- hexagonal La2O3 (space group P-3m1): r²SCAN static ε_r 26.1; vs measured: static permittivity 30 (hexagonal)